Computed values

| Compound | Space group | System | Functional | Remark | Result |
|---|---|---|---|---|---|
| WRh3 | P6_3/mmc | Zn_{Rh}, 1 in 18 | BEEF-vdW | - | N(E) within ~0.4 eV of EF 0.729 states/eV per atom |
| ZrTiVN4 | Cmc21 | - | r2SCAN+D3(BJ) | - | volume 9.9 Å^3/atom |
| Sc3MnS4 | Pm-3m | - | PET-OMat-S (machine-learned potential) | - | θD from elastic constants 427.2 K |
| Mg4YCu2 | R-3m | (10-11) slab, 12.2 Å film | LDA | - | work function Φ 3.79 eV |
| cubic HfV2O7 | Pa-3 | Ag_{V}, 1 in 8 | MVS | - | net μ_spin per cell 2 Bohr magnetons; largest atomic spin magnetic moment 0.726 Bohr magnetons |
| La2Cu3Ge | Fmmm | - | r2SCAN+D3(BJ) | - | N(E) within ~0.4 eV of EF 0.605 states/eV per atom |
| Zr6CoSe2 | P31m | - | HSE06 | - | N(E) within ~0.4 eV of EF 0.476 states/eV per atom |
| PdSe2 | Pa-3 | (010) slab, 6.0 Å film | HSE12 | doubtful: it includes the strain energy of another functional's geometry | surface energy γ -0.18 J/m2 |
| Sn2O3 | - | Bi_{Sn} (6-fold site) in a sheet, 1 in 12 | r²SCAN | doubtful | ionization potential (IP) 5.80 eV |
| La5Pb3Se | P6_3/mcm | Xe_{i}^0, 36-atom cell | rVV10 | - | N(E) within ~0.4 eV of EF 0.771 states/eV per atom |
| Ba2As | Pnma | Si_{As}, 1 in 8 | PET-MAD-S 1.6 (machine-learned potential) | - | substitution energy 1.65 eV |
| Sc4Ir2Rh | R-3m | (0001) slab, 21.9 Å film | OFR2 | - | N(E) within ~0.2 eV of EF 0.571 states/eV per atom |
| InSnI3 | Cmcm | Cl_{I} (site 2 of 2), 1 in 18 | MACE-MPA-0 (machine-learned potential) | - | substitution energy -0.63 eV |
| Cs2PbSbH | P2_1/m | (010) slab, 7.0 Å film | PBEsol | - | ionization potential (IP) 3.15 eV |
| Hf2TaGe2 | P4/mbm | - | SevenNet-0 (machine-learned potential) | - | volume 18.1 Å^3/atom |
| YPt2Cu | I4/mmm | - | r²SCAN | - | cell parameter a 4.136 Å; lattice parameter c 7.916 Å |
| D0c Pt3Al | - | Ta_{Pt} (site 1 of 2), 1 in 24 | rMS-RPBEl | doubtful | substitution energy -0.47 eV |
| Pd3Te | I-4 | - | PBEsol | - | bulk modulus B 152 GPa |
| ZnGa2SSe3 | P1 | v_{Se}^0 (site 1 of 3), 35-atom cell | PBE0-1/3 | - | calculated largest gap near EF 3.822 eV; calculated HOMO-LUMO gap 3.822 eV |
| Pd2Au5AgHg | Cm | - | SOGGA | - | formation enthalpy -0.08 eV/atom |
| Ta3W2 | I4/mmm | Ta_{W}^0, 25-atom cell | HISS | - | N(E) within ~0.4 eV of EF 0.745 states/eV per atom |
| Pd2B | Pnnm | (001) slab, 7.8 Å film | r²SCAN | - | surface energy γ 2.01 J/m2 |
| Nb2Se3Te | P-6m2 | - | HISS | - | N(E) within ~0.4 eV of EF 0.649 states/eV per atom |
| TlCrO2Cl2 | Pmm2 | - | r²SCAN | - | largest atomic spin magnetic moment 2.915 Bohr magnetons |
| Na2CdSTe | P3m1 | (11-20) slab, 9.1 Å film | PET-OMat-S (machine-learned potential) | - | surface energy γ 0.28 J/m2 |
| Ca4YSe5 | I4/m | (110) surface, 13.0 Å film | r²SCAN | - | work function Φ 2.00 eV |
| BaIn2O4 | P21/m | Si substituting for In (site 1 of 2), 1 in 8 | SOGGA | doubtful: it includes the strain energy of another functional's geometry | substitution energy -0.97 eV |
| Ag2CdSnS3Se | Cm | - | PET-OMat-S+D3(BJ) (machine-learned potential) | - | volume 24.9 Å^3/atom |
| Sr2InAs2 | Cc | As_{In}^0, 30-atom cell | HSE06 | - | N(E) within ~0.4 eV of EF 0.094 states/eV per atom |
| CuSn2Sb3 | Cc | Pb substituting for Sn (site 2 of 2), 1 in 12 | HSE06 | - | N(E) within ~0.4 eV of EF 0.067 states/eV per atom |
| Ba2AgGa4Ge3 | P-4m2 | neutral Ga interstitial, 30-atom cell, from the pure elements | MACE-MPA-0 (machine-learned potential) | - | formation energy 1.17 eV |
| Ru2CoNi | R-3m | (11-20) slab, 3.9 Å film | PBEsol | - | work function Φ 4.53 eV |